First-principles data

HISS predicts that a tungsten atom occupying an aluminum lattice site in wurtzite AlN (net spin 0 μB at charge +3 and 1 μB at charge +2) (remark: such barriers missed their lab check, and real ones can be far lower) has a classical capture barrier from the configuration-coordinate curves (hole capture at charge +2) of 0.31 eV and a Marcus capture barrier (hole capture at charge +2) of 0.30 eV.
HISS predicts that a defect pair of a substitutional gold atom and an interstitial lithium atom in diamond cubic Si (Fd-3m, No. 227) (net spin 1 μB at charge -1 and 0 μB at charge -2) (remark: such barriers missed their lab check, and real ones can be far lower) has a classical capture barrier from the configuration-coordinate curves (electron capture at charge -1) of 0.00 eV and a Marcus capture barrier (electron capture at charge -1) of 0.00 eV.